DFT results

r2SCAN+U predicts that monoclinic lithium nickel oxide (C2/m) has a ρ_calc of 4.84 g/cm^3. Experimentally, LiNiO2 (R-3m) has a density of 4.8 g/cm³.
r2SCAN+rVV10 predicts that RbHgCl3 (C2/m) has a ρ_calc of 4.46 g/cm^3 and an E_coh of 2.54 eV per atom.
DFT (r2SCAN) predicts that Cs2Li5Zn2Cl11 (R3) has a ρ_calc of 2.48 g/cm^3, a formation energy with respect to competing phases of 31 meV atom⁻¹ and an E_coh of 3.23 eV per atom.
DFT (PBE) predicts that Ag2MgF4 (Pbam) has a ρ_calc of 5.31 g/cm^3, a formation energy with respect to competing phases of 5 meV atom⁻¹ and an E_coh of 3.63 eV per atom.
DFT (r2SCAN) predicts that monoclinic CuMg2Mn3O8 (Cm) has a ρ_calc of 4.67 g/cm^3.
DFT (PBE) predicts that hexagonal lanthanum vanadate (P6_222) has a ρ_calc of 3.87 g/cm^3 and an E_coh of 6.69 eV per atom.
r2SCAN+rVV10 predicts that rhombohedral CsBrF2 (R-3m) has a ρ_calc of 4.62 g/cm^3, a formation energy with respect to competing phases of -46 meV atom⁻¹ and an E_coh of 2.96 eV per atom.
DFT (PBE) predicts that orthorhombic Sr3Au2As2 (Immm) (no spin) has a ρ_calc of 6.88 g/cm^3, an E_coh of 3.33 eV per atom and a density of states at the Fermi level of 0.22 per eV per atom.
r2SCAN+U predicts that orthorhombic Li2NiMn2O5 (Immm) has a ρ_calc of 4.77 g/cm^3 and a formation energy with respect to competing phases of 103 meV atom⁻¹.
DFT (r2SCAN) gives rhombohedral Ca3NiMnO6 (R-3c) a ρ_calc of 4.37 g/cm^3, a formation energy with respect to competing phases of 1 meV atom⁻¹ and an E_coh of 5.42 eV per atom.
DFT (r2SCAN) predicts that orthorhombic Pd2Sb (Cmc2_1) has a ρ_calc of 10.53 g/cm^3, a formation energy with respect to competing phases of -2 meV atom⁻¹, an E_coh of 4.03 eV per atom and a density of states at the Fermi level of 0.24 per eV per atom. Experimentally, it has a density of 10.694 g/cm³ (naldrettite, calculated from X-ray cell).
DFT (r2SCAN) gives monoclinic NaTi3TeS4 (P2_1/m) a ρ_calc of 3.84 g/cm^3, a formation energy with respect to competing phases of 19 meV atom⁻¹, an E_coh of 4.72 eV per atom and a density of states at the Fermi level of 0.29 per eV per atom.